DFT results

We ran r2SCAN on tetragonal La2Mn3ZnGe4 in P-4m2, no. 115 and found that its modulus of elasticity in shear is 55.1 GPa, its elastic modulus is 134 GPa, its Poisson's ratio is 0.22, its density is 6.73 g/cm3, its bulk modulus B is 79.4 GPa and its elastic anisotropy index Aᵁ is 0.13.
We ran r2SCAN on orthorhombic Ca2Mg5Zn4 in Immm, no. 71 and found that its mean atoms-in-molecules (AIM) charge on Ca is 1.31 e, its mean atoms-in-molecules (AIM) charge on Mg is 1.04 e and its mean atoms-in-molecules (AIM) charge on Zn is -1.89 e.
When cubic LaNiSi in P213, no. 198 is calculated with r2SCAN, the shortest Ni–Si bond length is 2.25 Å and the shortest La–Ni bond length is 3.01 Å.
We ran r2SCAN on Ba2CuGa2 in C2/m and found that its lightness (L*) is 74, its redness (a*) is -3, its b* value is 1 and its C* (CIELAB color) is 3.
We ran r2SCAN+rVV10 on monoclinic Tl2PbZrS4 in C2/c, no. 15 and found that its compression modulus is 49 GPa.
When cubic Ni21Ga2B6 in Fm-3m, no. 225 is calculated with r2SCAN, the volume scaling exponent of the magnetic moment is 2.96 and the bulk modulus B is 240 GPa.
We ran r2SCAN on monoclinic Ga3Pu(BO3)4 in C2, no. 5 and found that its plutonium site moment is 4.44 Bohr magnetons.
When wurtzite zinc monoxide is calculated with r2SCAN, the compression modulus is 150 GPa. As measured, it has a bulk modulus of 142.6 GPa (zincite, single crystal, 298 K, adiabatic, constant electric field).